DFT results

crystal & system & functional & remark & transition level above valence band of 4H-SiC (+2/+1) [eV] & transition level above valence band of 4H-SiC (+1/0) [eV] & transition level above valence band of 4H-SiC (0/-1) [eV] \\
\hline
Si vacancy with added H near the interface of SiO2 on 4H-SiC(11-20) & 2.3 Å from interface 1, 4H-SiC side & DFT-HSE06 & one site in one model; the passivant doesn't stay bonded at the defect; the defect moves or rebonds away from this site; its rebonding leaves an atom further out short of a bond; its depth differs with its charge; this method missed its lab check & 0.55 & 1.58 & 2.33 \\